## Ca2GaGeAs (P21/m, no. 11), (010) surface plane, 8.3 Å thick film
HSE12 results
remark: doubtful: it includes the strain energy of another functional's geometry
surface energy: 0.82 J/m²

## Cu2SnTe3 (Imm2, no. 44), (010) surface plane, 19.3 Å thick film
DFT-r2SCAN results
surface energy: 0.30 J/m²

## FeBi2HfO6 (P21/c, no. 14), (010) surface plane, 6.0 Å thick film
DFT-HSE06 results
surface energy: 0.70 J/m²

## W5Mo4 (C2/m, no. 12), (100) surface plane, 18.9 Å thick film
DFT-HSE06 results
remark: doubtful: it includes the strain energy of another functional's geometry
surface energy: 4.38 J/m²

## ZrPtGe (Pnma), (010) surface, 4.0 Å film
DFT-HSE06 results
remark: doubtful: it includes the strain energy of another functional's geometry
surface energy: 1.87 J/m²

## ScMoC2 (P63/mmc, no. 194), (11-20) surface plane, 4.7 Å thick film
DFT-r2SCAN results
surface energy: 2.77 J/m²

## Zr4Zn3Al (P4/mmm, no. 123), (110) surface plane, 6.5 Å thick film
optPBE-vdW results
remark: doubtful: it includes the strain energy of another functional's geometry
surface energy: 1.63 J/m²

## V3Ru4Ni (I4/mmm, no. 139), (100) surface plane, 8.4 Å thick film
r²SCAN+rVV10 results
surface energy: 3.09 J/m²

## MgHgI2 (R-3m, no. 166), (11-20) surface plane, 8.2 Å thick film
AM05 results
remark: doubtful: it includes the strain energy of another functional's geometry
surface energy: 0.12 J/m²

## SrRu2O6 (P-31m, no. 162), (10-11) surface plane, 13.5 Å thick film
DFT (LDA) results
remark: doubtful: it includes the strain energy of another functional's geometry
surface energy: 1.02 J/m²

## Fe7Co2 (P-3m1, no. 164), (0001) surface plane, 21.8 Å thick film
vdW-DF2 results
remark: doubtful: it includes the strain energy of another functional's geometry
surface energy: 2.57 J/m²

## K2PbSSe (P21/m, no. 11), (010) surface plane, 4.3 Å thick film
PET-OMat-S (machine-learned potential) results
surface energy: 0.15 J/m²